DFT results

When silver difluoride (Cmce) is calculated with r²SCAN, the C11 is 128 GPa, the C12 is 24.0 GPa, the C13 is 56.6 GPa, the C22 is 61.5 GPa, the C23 is 35.3 GPa and the C33 is 94.3 GPa.

We ran r²SCAN on La2CoNi3Si4 (P-4m2) and found that its C11 is 237 GPa, its C12 is 67.9 GPa, its C13 is 85.5 GPa, its C33 is 160 GPa, its C44 is 88.6 GPa and its C66 is 67.0 GPa.

When CoRu4Al5 (P4/mmm) is calculated with r²SCAN, the C11 is 321 GPa, the C12 is 145 GPa, the C13 is 149 GPa, the C33 is 341 GPa, the C44 is 134 GPa and the C66 is 139 GPa.

When Zr3Te4 (C2/m) is calculated with r²SCAN+rVV10, the C44 is 45.1 GPa, the C55 is 31.2 GPa, the C66 is 41.9 GPa, the C15 is -14.9 GPa, the C25 is 10.9 GPa and the C35 is 14.6 GPa.

When BaAg2CrS4 (I222) is calculated with r²SCAN, the C11 is 86.2 GPa, the C12 is 41.6 GPa, the C13 is 32.8 GPa, the C22 is 53.1 GPa, the C23 is 26.8 GPa and the C33 is 59.9 GPa.

When Ti8C4Bi (C2/m) is calculated with r²SCAN, the C46 is 10.3 GPa.

We ran r²SCAN on FePt2 (P-62m) and found that its C11 is 354 GPa, its C12 is 187 GPa, its C13 is 157 GPa, its C33 is 376 GPa and its C44 is 67.0 GPa.

When KSn2(PO4)3 (R-3) is calculated with r²SCAN, the C11 is 107 GPa, the C12 is 9.7 GPa, the C13 is 45.6 GPa, the C33 is 160 GPa, the C44 is 64.9 GPa and the C14 is -7.1 GPa.

When La4RuIn12 (Im-3m) is calculated with r²SCAN, the C11 is 112 GPa, the C12 is 40.5 GPa and the C44 is 33.8 GPa.

When Sc5ZrAu4 (P4/mmm) is calculated with r²SCAN, the C11 is 146 GPa, the C12 is 79.2 GPa, the C13 is 80.0 GPa, the C33 is 130 GPa, the C44 is 53.0 GPa and the C66 is 46.6 GPa.

When Co2VO3(PO4) (Cm) is calculated with r²SCAN+U, the C44 is 67.6 GPa, the C55 is 44.4 GPa, the C66 is 33.7 GPa, the C15 is 19.9 GPa, the C25 is 14.1 GPa and the C35 is 8.5 GPa.

We ran r²SCAN on BaMg3In2 (C2/m) and found that its C11 is 48.7 GPa, its C12 is 23.4 GPa, its C13 is 32.6 GPa, its C22 is 57.2 GPa, its C23 is 27.3 GPa and its C33 is 44.7 GPa.

We ran r²SCAN+U on CaYMn2O6 (Pmn21) and found that its C44 is 53.7 GPa, its C55 is 95.0 GPa and its C66 is 116 GPa.

We ran r²SCAN+rVV10 on C8H10FN3O5 (P21) and found that its C44 is 8.8 GPa, its C55 is 9.0 GPa, its C66 is 5.6 GPa, its C15 is -2.5 GPa, its C25 is -2.9 GPa and its C35 is 2.7 GPa.

When La5Ge2Sb2 (Cmce) is calculated with r²SCAN+rVV10, the C11 is 108 GPa, the C12 is 16.2 GPa, the C13 is 19.2 GPa, the C22 is 85.3 GPa, the C23 is 19.3 GPa and the C33 is 86.3 GPa.

When Ba2Pd4InSn (P-3m1) is calculated with r²SCAN, the C11 is 119 GPa, the C12 is 53.0 GPa, the C13 is 25.2 GPa, the C33 is 77.1 GPa, the C44 is 13.3 GPa and the C14 is 0.9 GPa.